DFT results

Compound; Theory; Remark; Thermochemical threshold energy at 0 K [eV]
the gas-phase dissociative electron attachment e⁻ + SiH2(OiPr) → SiH(OiPr)⁻ + H; B2GP-PLYP-D3(BJ)//ωB97X-D3(BJ); not checked against measurements; 1.99